First-principles data

A Cl atom (bonded to 3 Ru of the surface) of the adsorbed product of the step MoO2Cl2 → MoO2Cl* + Cl* on Ru(0001) with a quarter monolayer of atomic oxygen adsorbed at hcp hollows in a (2×2) arrangement (coverage 0.99 per nm²) was studied in RPBE ΔSCF on r2SCAN+rVV10 geometries (remark: not checked against measurements; the product may have lower forms), where its core-level Cl 2p3/2 binding-energy shift (relative to Cl bonded to Mo in gaseous MoO2Cl2, after adding the adsorbate-free surface's work function) equals -2.77 eV.